Computed values

Calculations on a gain peak (mostly the C-C stretch of CH3 bonded to C; the higher in wavenumber of 2 such) in the infrared difference spectrum (after less before, reacting groups only, field normal to the surface, 20 cm-1 line width) of the step O-H* + Hf(NEtMe)4 → O-Hf(NEtMe)3* + HNEtMe on α-cristobalite SiO₂(101) surface with 4.9 single silanol groups per nm² (1.6 nm² cell) with r2SCAN+rVV10 (remark: such values missed their lab check in r2SCAN+rVV10; the product may have lower forms) yield a harm. freq. of 1071 cm^-1.
With LC-ωPBE-D3(BJ)/SMD//B3LYP-D4, we obtain for HF cleavage of Si-C in SiF₃-CH₂OH(aq), a cluster model of a low-κ film as made or after plasma (3 further explicit waters, etchant at 1 mol/L, an alternative to the lowest path found, associative path) (remark: this method missed its lab check) an effective activation Gibbs energy at 25 °C (maximum rise above the lowest preceding minimum, reactants included) of 127.1 kJ/mol.
With RPBE, we obtain for O₂ adsorbed on TiN(111) terminated by a complete F layer on the sites of the next N layer (coverage 1.08 per nm², intact) (remark: an idealized termination; a bond of the surface opens) a closest bonding distance of adsorbate O to surface Ti of 2.05 angstrom.
With r2SCAN+rVV10 on rescaled PBEsol geometries, we obtain for a kink in the step along [011] on the (100) surface of Al [Fm-3m] (unreconstructed, from the vicinal (29 -5 3) surface with kinks 11.4 Å apart and terraces 10.3 Å wide) (remark: this method missed its lab check; not converged with the slab's thickness or the k-mesh) a formation energy per kink of 146 meV, an average thermal kink spacing estimated at 25 °C for non-interacting kinks of 42 nm, an average thermal kink spacing estimated at 200 °C for non-interacting kinks of 5.4 nm and an average thermal kink spacing estimated at 400 °C for non-interacting kinks of 2.1 nm.
Calculations on an O atom (bonded to 2 In and 2 Zn at 1.99 to 2.27 Å) in amorphous indium gallium zinc oxide with an atomic ratio of In:Ga:Zn = 5:1:6 (defect-free, quenched sample 7) with HSE06 on r2SCAN geometries (remark: such values missed their lab check; a learned potential made the glass) yield a ¹⁷O quadrupole coupling C_Q (eQV_zz/h) of -3.10 MHz.
Calculations on one P atom captured by the Ni monovacancy in trinickel aluminide [Pm3̄m] (P next to 8 Ni and 4 Al) with PBEsol on rescaled r2SCAN geometries (remark: not checked against measurements; run without spin, though r2SCAN would give the crystal moments) yield an E_b of interstitial P to the vacancy (no ZPE, E_b > 0 for attraction) of 3.11 eV and a zero-point-corrected vacancy binding energy E_bind of interstitial P (ZPE from r2SCAN, positive when binding is favorable) of 3.15 eV.
Calculations on Mn substituting for Si at the interstitial-type Frank partial in silicon [Fd3̄m] (Burgers vector 1/3⟨111⟩, line along ⟨110⟩, fault plane (111), core structure: 5/7 ring, with every atom fourfold, one defect per 15.4 Å of line) with HSE06 on r2SCAN geometries (remark: not checked against measurements) yield a most stable charge state at the dislocation core with the Fermi level at mid-gap of 0.00 e, a most stable charge state in the bulk with the Fermi level at mid-gap of 0.00 e, a Fermi level above the bulk VBM at which the defect at the core changes between charge states 0 and -1 of 0.67 eV, a (+1/0) transition level above the bulk valence band maximum for the defect in bulk material of 0.26 eV, a (0/-1) transition level above the bulk valence band maximum for the defect in bulk material of 0.61 eV and a (-1/-2) transition level above the bulk valence band maximum for the defect in bulk material of 1.00 eV.
With r2SCAN-D4/SMD//B3LYP-D4, we obtain for Ge–Si oxidation by ClO⁻(aq) in SiGe modeled as the Ge(SiH₃)₂(OH)-SiH₃ cluster (3 further explicit waters, etchant at 1 mol/L, an alternative to the lowest path found, one-step oxidation) (remark: this method missed its lab check; only the oxidant's O transfer was searched, and its Cl transfer may be much faster; ωB97M-V's barriers for Ge and SiGe are far above those from measured etch rates) an effective activation Gibbs energy at 25 °C (maximum rise above the lowest preceding minimum, reactants included) of 38.7 kJ/mol.
Calculations on HfS₂ (P-3m1) with 11.1% of the Hf sites occupied by Re (1.7×10²¹ cm⁻³) (bulk layered crystal, periodic array of neutral dopants, at the undoped r2SCAN+rVV10 lattice, no spin-orbit coupling) with TASK on r2SCAN+rVV10 geometries (remark: not checked against measurements) yield a proportion of the CBM wavefunction residing on Re of 22 % and a CBM spin splitting (minority − majority) of -0.410 eV.
With HSE06-D3(BJ)//r2SCAN+rVV10, we obtain for the reaction TiCl4 → TiCl3* + Cl* (dissociative adsorption) on uncovered β-Ga₂O₃(010) (1.37 nm² cell) (remark: r2SCAN+rVV10 missed its lab check on barriers; a higher saddle may lie on the way; a lower path may exist; other bonds change too; the saddle covers only a later part of the step; the saddle covers only part of the step) a reverse reaction barrier of 0.56 eV.
Calculations on the reaction RuOF4* → RuF4* + O* on Ru(0001) precovered with 23.6 B per nm² (1.02 nm² cell) with harmonic transition-state theory on r2SCAN+rVV10//rev-vdW-DF2 (remark: the same calculation in rev-vdW-DF2 missed its lab check on clean surfaces' barriers; it may split as it lands; the layer has a lower arrangement that the search missed; the surface itself rearranges; the layer rearranges into a higher form than its reference, and a lower one may exist; the search may have missed a lower arrangement of the layer; may be too fast, as any rise to the separated fragments isn't counted; further bonds break past the saddle) yield a log10(k_f/s⁻¹) at 200 °C of 9.8, a log10(k_f/s⁻¹) at 300 °C of 10.3 and a log10(k_f/s⁻¹) at 400 °C of 10.6.
Calculations on an O atom (bonded to 3 Ga; 3.11 Å from the defect) at interstitial H (charge -1; as a hydroxyl; nearest metals Ga at 2.3 Å, Ga at 2.6 Å, In at 2.7 Å, Ga at 2.8 Å and Ga at 3.1 Å) in amorphous oxide of In and Ga in the atomic ratio 1:5 with LAK on r2SCAN geometries (remark: such values missed their lab check; a learned potential made the glass; metals trap two of the electrons, and in HSE06 such forms are almost never as stable as charge +1) yield a ¹⁷O quadrupole coupling C_Q (eQV_zz/h) of -5.28 MHz.
Calculations on a free-standing 2.96 nm thick (110) film of Rh [Fm-3m] (22 atomic layers, 300 K, current along [1-10]) with PBEsol on rescaled r2SCAN geometries (remark: not checked against measurements; functionals differ widely on its moments) yield a conductance per unit width in the ballistic limit (Fermi energy shifted by -0.2 eV) of 63.4 G₀/nm, a conductance per unit width in the ballistic limit (Fermi energy shifted by -0.1 eV) of 64.7 G₀/nm, a conductance per unit width in the ballistic limit (Fermi energy shifted by +0.1 eV) of 68.0 G₀/nm and a conductance per unit width in the ballistic limit (Fermi energy shifted by +0.2 eV) of 71.6 G₀/nm.
With DFT (r2SCAN), we obtain for an O atom (bonded to 2 Ga and 2 Zn; 2.56 Å from the defect) at interstitial H (charge -1; as a hydroxyl; nearest metals Ga at 2.3 Å, Ga at 2.4 Å, Ga at 2.6 Å, Ga at 2.7 Å and Ga at 2.8 Å) in amorphous indium gallium zinc oxide with an atomic ratio of In:Ga:Zn = 1:4:1 (remark: such values missed their lab check; a learned potential made the glass; metals trap two of the electrons, and in HSE06 such forms are almost never as stable as charge +1; includes a lasting rearrangement of the glass) a ¹⁷O quadrupole coupling C_Q (eQV_zz/h) of -5.06 MHz and an asymmetry parameter of the nuclear quadrupole interaction of 0.48.
Calculations on the aqueous-phase oxidation of Ge(OH)F₂-SiH₃ (a model cluster for SiGe) with H₂O₂ at the Ge-Si bond (3 further explicit waters, etchant at 1 mol/L, multistep oxidation) with ωB97M-V/SMD//B3LYP-D4 (remark: this method missed its lab check; probably too high, as this functional overestimates saddles with a long O-O bond; ωB97M-V's barriers for Ge and SiGe are far above those from measured etch rates) yield an effective activation Gibbs energy at 25 °C (maximum rise above the lowest preceding minimum, reactants included) of 96.6 kJ/mol, a log10 of the pseudo-first-order Eyring rate constant per bond in s⁻¹ at 25 °C and 1 mol/L etchant of -4.1 and a dilute-limit log k at 25 °C (k = second-order Eyring rate constant per bond in M⁻¹ s⁻¹) of 5.1.
With DFT (r2SCAN), we obtain for missing O atom with 2 F atoms added, near the boundary of amorphous HfO₂ on amorphous InGaZnO₄ (2.0 Å into the amorphous InGaZnO4 from interface 2) (remark: one site in one model; a nearby site is lower; a lower state of another sort isn't counted; a lower structure may be missing; the defect moves or rebonds away from this site; not checked against measurements) a BE (positive if bound) vs. 2 separate interstitial F 5.0 Å into a-InGaZnO₄, E_F set at the a-InGaZnO₄ VBM of 3.28 eV and an E_b (positive = bound) vs. 2 isolated interstitial F atoms 5.0 Å into a-InGaZnO₄, E_F at midgap of a-InGaZnO₄ of 1.77 eV.
With DFT (PBEsol), we obtain for polar orthorhombic Hf₀.₂₅Zr₀.₇₅O₂ (space group 29) with cation-site Al at 12.5% and compensating O vacancies on 3.12% of the O sublattice (stress-free, one quasi-random Zr21Hf7Al4O62 cell) (remark: not checked against measurements; a more distorted form of the stress-free polar phase is lower) a VRH bulk modulus of 165 GPa and a VRH shear modulus of 74 GPa.
With PBEsol on r2SCAN geometries, we obtain for the carbon recoil atom in silicon carbide [P6₃mc] (4H polytype, on one of the polytype's inequivalent sites, bonded to 4 Si, 192-atom cell at 0 K, kicked along [0.45 0.55 -1 0.12], 26° from pointing at a bonded neighbour, on a line that passes 0.8 Å from the C atom 3.0 Å ahead, one trajectory after a recoil of 51.4 eV) (remark: not checked against measurements) a stored energy E_stored of the displacement damage after structural relaxation of 8.26 eV.
With DFT (PBEsol), we obtain for the band of the antisymmetric Hf-Cl stretch of Cl bonded to Hf (mixed with the Hf-N stretch of NH2 bonded to Hf and Si; one mode per cell) at the reacting site after the step N-H* + HfCl4 → N-HfCl3* + HCl on Si₃N₄ (amorphous, surface NH₂: 4.3 nm⁻², surface NH: 4.3 nm⁻²) (1.2 nm² cell) (remark: one small patch, and a learned potential made the glass; the product may have lower forms) a bond length averaged over the stretching bonds of 2.336 angstrom.
Calculations on a surface F atom (bonded to Ga, and to Hf of the adsorbate; level with the adsorbate-free surface's top heavy atom) beside reacted HfCl4 (turned into Cl4FHf (with F from the slab, on F and Ga)) on GaN(10-10), with one F on each top Ga and one H on each top N (coverage 1.01 per nm²) with HSE06 ΔSCF on r2SCAN+rVV10 geometries (remark: its lab check passed, but had no case like this; other products may be lower) yield a F 1s binding energy (referenced to the vacuum level of the adsorbate-free surface, calibrated to one measured line) of 691.70 eV.
With r2SCAN+rVV10, we obtain for the reaction Ta-N + CH3OH → Ta-OCH3 + H-N of one molecule with one Ta-N bond in Ta₃N₅ (amorphous) (at the bond with the lowest transition state found) (remark: barely checked against measurements; a learned potential made the glass; probably about 0.2 eV too low, to judge by coupled cluster on molecules; the search is unsure in glasses with a metal; the molecule may have easier ways to react; the attacked bond doesn't fully break; includes the molecule's move from another atom, where it may react more easily) an activation energy E_a from the lowest-energy pre-reaction state at the bond of 0.53 eV.
With r2SCAN+rVV10, we obtain for the ligand transfer F* + Zn(acac)2 → acac* + ZnF(acac), which hands acac to a top Zn atom (originally bonded to 4 F and 1 O) on fluorinated wurtzite ZnO(10-10), with 11.9 F per nm² (1.34 nm² cell) (remark: this method missed its lab check on barriers; a higher saddle may lie on the way; a lower path may exist; crowded by its periodic images; the saddle may be that of another motion; the surface is metastable, as it has a lower form) an activation barrier relative to the adsorbed state of 0.59 eV, a transition state energy with respect to the separated reactants of -0.93 eV and a reverse barrier from the adsorbed products of 1.23 eV.
Calculations on a Zn atom (bonded to 4 O; 3.03 Å from the defect) at interstitial H (charge +1; as a hydroxyl; nearest metals Ga at 2.5 Å, Zn at 2.6 Å, Zn at 2.9 Å, Zn at 2.9 Å and Zn at 3.0 Å) in amorphous Ga-Zn oxide (Ga:Zn = 1:5) with DFT (r2SCAN) (remark: such values missed their lab check; a learned potential made the glass) yield a ⁶⁷Zn quadrupolar coupling constant C_Q of 24.2 MHz and an asymmetry parameter of the nuclear quadrupole interaction of 0.58.
Calculations on beryllium [P6₃/mmc] with DFT (r2SCAN) yield a lattice parameter a of 2.263 angstrom and a unit cell dimension c of 3.570 angstrom.
With r2SCAN-D4/SMD//B3LYP-D4, we obtain for the aqueous cleavage of the Si-N bond of Si(OSiH3)(NH2)2-NHSiH3 (a cluster model of silicon oxynitride) by OH⁻ with N(CH3)4⁺ (3 further explicit waters, etchant at 1 mol/L, its parts already together, associative path) (remark: this method missed its lab check) a ΔG(separated reactants → reactant complex) at 25 °C of 23.1 kJ/mol, a free energy of the Si–O bond-forming transition state TS1 relative to the isolated reactants at 25 °C of 47.8 kJ/mol, a ΔG for forming the first intermediate, an adduct, from the separate reactants at 25 °C of 8.5 kJ/mol, a relative free energy of the second transition structure (H transfer) at 25 °C, with the sum of the isolated reactants set to zero of 39.3 kJ/mol, a free energy of intermediate 2 (an adduct) with respect to the isolated reactants at 25 °C of 42.6 kJ/mol and a free energy of the third transition state (Si-N bond breaking) with respect to the isolated reactants at 25 °C of 50.0 kJ/mol.
Calculations on a C atom (bonded to 2 O and C) of intact adsorbed acetic acid on bare a-Al₂O₃ (coverage 0.90 per nm²) with r2SCAN ΔSCF on r2SCAN+rVV10 geometries (remark: not checked against measurements; one small patch, and a learned potential made the glass; at best metastable, as a reacted form is lower; less sure, as electrons probably drifted into a level that the hole pulls down) yield a C 1s XPS chemical shift referenced to the C atom bonded to C and 2 O in the free AcOH molecule of 0.62 eV and a final-state contribution to the C 1s core-level shift relative to C bonded to 2 O and C in gas-phase AcOH of -1.58 eV.
With rev-vdW-DF2, we obtain for outward diffusion of O at the Al/Ir-terminated IrAl(110) surface (the most weakly bound atom of an adsorbed layer of 5.9 O atoms/nm² (3 per cell), with the others left on the surface, from its most stable site up to 2.15 Å deep to that on the surface) (remark: not checked against measurements; metastable, as a structure with another adatom moved lies lower; the saddle leads to a state with another adatom moved) an effective barrier for the overall process, ZPE not included of 0.12 eV.
With ωB97X-D3(BJ), we obtain for the gas-phase ligand-exchange reaction Ta(CH₃)₃Cl₂ + GeH₄ → TaH(CH₃)₃Cl + GeH₃Cl a 298 K reaction entropy at 1 bar of 21.6 J/(mol K) and a change in zero-point energy on reaction of 2.2 kJ/mol.
Calculations on an Ag substitutional on Be in bromellite (beryllia) (in the growth that favours it most, with chemical potentials relative to the elements of 0 eV for Ag and -4.85 eV for Be) with r2SCAN with HSE06 band edges (remark: not converged with the cell's size; not checked against measurements) yield a defect formation energy of the +2 charge state for E_F at the valence band edge of 2.10 eV, a defect formation energy of the +1 charge state for E_F at the valence band edge of 2.83 eV, a defect formation energy of the 0 charge state for E_F at the valence band edge of 4.81 eV, a defect formation energy of the -1 charge state for E_F at the valence band edge of 7.96 eV, a defect formation energy of the -2 charge state for E_F at the valence band edge of 17.22 eV and a formation energy for E_F in the middle of the band gap of 3.18 eV.
Calculations on the aqueous cleavage of the Si-Si bond of SiH2(SiH3)-SiH3 (a cluster model of silicon) by water (6 further explicit waters, in pure water, direct path with no adduct) with LC-ωPBE-D3(BJ)/SMD//B3LYP-D4 (remark: this method missed its lab check) yield an effective activation Gibbs energy at 25 °C (maximum rise above the lowest preceding minimum, reactants included) of 125.4 kJ/mol and a log10 of the Eyring rate constant per bond (s⁻¹) in pure water at 25 °C of -9.2.
With PBEsol ΔSCF on r2SCAN+rVV10 geometries, we obtain for a W atom (bonded to 4 N, and to Mo of the surface) of intact adsorbed W(NtBu)2(NMe2)2 on clean Mo(110) (coverage 0.65 per nm²) (remark: its lab check passed, but had no case like this; partly dissociated, with a bond stretched by over 18%; its calibration, in a metal, may not carry over; at best metastable, as a reacted form is lower; less sure for a transition metal in a compound) a binding energy of the W 4f7/2 photoemission line (zero at the Fermi level, calibrated using one measured line) of 31.84 eV.
With r2SCAN+rVV10, we obtain for a free-standing (111) slab of polar orthorhombic (Pca21) ZrO₂ with 10 cation layers (polar axis c, bare) (remark: not checked against measurements; includes the effect of the field from its faces' net charge; it may have no barrier to the lower form; only metastable) an excess energy over the most stable geometry identified for the same slab of 3 meV per cation.